Simulation summary

[r2SCAN] Ba2Pd4ZnSb3 [P-4m2]: ΔEf = -0.83 eV/atom
[r2SCAN+rVV10] Sn4AsSeS2 [P2/m]: ΔEf = -0.31 eV/atom
[r2SCAN] Mn₃Pt [#59]: ΔEf = -0.49 eV/atom
[r2SCAN] CaCdPH [#186]: ΔEf = -0.70 eV/atom
[r2SCAN+rVV10] BiNpTe [#129]: ΔEf = -1.02 eV/atom
[r2SCAN+rVV10] C₂H₁₂GaN₂O₁₁P₃ [#9]: ΔEf = -1.34 eV/atom
[r2SCAN+rVV10] Cs2PtBr3Cl [Amm2]: ΔEf = -1.40 eV/atom
[r2SCAN] La₃RhO₇ [#63]: ΔEf = -2.82 eV/atom
[r2SCAN] LiPt2CdH [P4/mmm]: ΔEf = -0.46 eV/atom
[r2SCAN+rVV10] C34H28O16 [P-1]: ΔEf = -0.39 eV/atom
[r2SCAN] TaMo₁₅ [#221]: ΔEf = -0.04 eV/atom
[r2SCAN+rVV10] KHgAuSe₂ [#13]: ΔEf = -0.57 eV/atom
[r2SCAN] Y₅ScPd₆ [#71]: ΔEf = -0.88 eV/atom
[r2SCAN+U] YMnCrO₅ [#14]: ΔEf = -2.71 eV/atom
[r2SCAN+U] K₃NpF₆ [#14]: ΔEf = -3.40 eV/atom
[r2SCAN] KLuCuS3 [Cmcm]: ΔEf = -1.46 eV/atom
[r2SCAN+rVV10] Ba₂ScSnSe₅ [#36]: ΔEf = -1.72 eV/atom
[r2SCAN+rVV10] CsInThBr₆ [#163]: ΔEf = -1.69 eV/atom
[r2SCAN+rVV10] AuGe₂S₂ [#12]: ΔEf = -0.19 eV/atom
[r2SCAN] Sr₃TiNb₄O₁₅ [#7]: ΔEf = -3.16 eV/atom
[r2SCAN] Ti2V3Ni [R-3m]: ΔEf = -0.13 eV/atom
[r2SCAN] Ba₂LaNpO₆ [#14]: ΔEf = -3.39 eV/atom
[r2SCAN] Ba₂Ca₃Rh₂ [#12]: ΔEf = -0.23 eV/atom
[r2SCAN] YSc2Mg6 [P6/mmm]: ΔEf = -0.02 eV/atom
[r2SCAN+rVV10] Cs3KNp2Te6 [C2/m]: ΔEf = -1.28 eV/atom
[r2SCAN] Na3Np2VN6 [C2/m]: ΔEf = -0.98 eV/atom
[r2SCAN+rVV10] Ba₃GaAs [#12]: ΔEf = -0.81 eV/atom
[r2SCAN] Mg2Ag7ZnSb2 [Cmmm]: ΔEf = -0.06 eV/atom
[r2SCAN] LuCo₃P₂ [#59]: ΔEf = -0.89 eV/atom
[r2SCAN] RbCuPdF₅ [#74]: ΔEf = -2.01 eV/atom
[r2SCAN+U] Sr₇CaMn₅Ti₃O₂₄ [#8]: ΔEf = -2.87 eV/atom
[r2SCAN] Rb2KZrOF5 [I4mm]: ΔEf = -3.35 eV/atom